Computed values

At the the RPA on a second structure type (on r2SCAN's orbitals) level, chalcopyrite LiInTe$_2$ in I$\bar{4}$2d, No. 122 shows a RPA relative energy of the α-NaFeO$_2$-type phase of 108 meV per atom and an abs(ΔE$_{RPA}$) relative to the alpha-NaFeO$_2$-type phase of 108 meV per atom.
At the the RPA on a second structure type (on r2SCAN's orbitals) level, chalcopyrite CdGeP2 in I-42d shows a RPA relative energy of the α-NaFeO$_2$-type phase of 310 meV per atom and an abs(ΔE$_{RPA}$) relative to the alpha-NaFeO$_2$-type phase of 310 meV per atom.
At the the RPA on a second structure type (on r2SCAN's orbitals) level, chalcopyrite-type ZnSiP$_2$ shows a RPA relative energy of the α-NaFeO$_2$-type phase of 427 meV per atom and an abs(ΔE$_{RPA}$) relative to the alpha-NaFeO$_2$-type phase of 427 meV per atom.
At the the RPA on a second structure type (on r2SCAN's orbitals) level, Zn$_2$AsI in I$\bar{4}$2d, No. 122 shows a RPA relative energy of the α-NaFeO$_2$-type phase of 238 meV per atom and an abs(ΔE$_{RPA}$) relative to the alpha-NaFeO$_2$-type phase of 238 meV per atom.
At the the RPA on a second structure type (on r2SCAN's orbitals) level, BeGeP2 in I-42d shows a RPA relative energy of the α-NaFeO$_2$-type phase of 599 meV per atom and an abs(ΔE$_{RPA}$) relative to the alpha-NaFeO$_2$-type phase of 599 meV per atom.
According to the RPA on a second structure type (on r2SCAN's orbitals), LiAlTe2 in I-42d has a RPA relative energy of the α-NaFeO$_2$-type phase of 122 meV per atom and an abs(ΔE$_{RPA}$) relative to the alpha-NaFeO$_2$-type phase of 122 meV per atom.
According to the RPA on a second structure type (on r2SCAN's orbitals), CuZnTe$_2$ (copper zinc telluride) in I$\bar{4}$2d, No. 122 has a RPA relative energy of the α-NaFeO$_2$-type phase of 138 meV per atom and an abs(ΔE$_{RPA}$) relative to the alpha-NaFeO$_2$-type phase of 138 meV per atom.